{"compound": "WC", "space_group": "P-6m2", "system": "isostructural with WC, stretched biaxially to equal strains in the (0001) plane, thickness free to change", "method": "r2SCAN", "average biaxial true stress at 0.8% equibiaxial strain [GPa]": 7.08, "average biaxial true stress at 2% equibiaxial strain [GPa]": 16.8, "average biaxial true stress at 4% equibiaxial strain [GPa]": 30.8, "average biaxial true stress at 6% equibiaxial strain [GPa]": 42.3, "average biaxial true stress at 8% equibiaxial strain [GPa]": 51.5, "average biaxial true stress at 10% equibiaxial strain [GPa]": 58.8}
{"compound": "GaSb", "space_group": "F-43m", "system": "under equibiaxial tensile strain in the (111) plane, relaxed along the normal", "method": "PBEsol", "average biaxial true stress at 0.8% equibiaxial strain [GPa]": 0.91, "average biaxial true stress at 2% equibiaxial strain [GPa]": 2.15, "average biaxial true stress at 4% equibiaxial strain [GPa]": 3.92, "average biaxial true stress at 6% equibiaxial strain [GPa]": 5.33, "average biaxial true stress at 8% equibiaxial strain [GPa]": 6.46, "average biaxial true stress at 10% equibiaxial strain [GPa]": 7.37}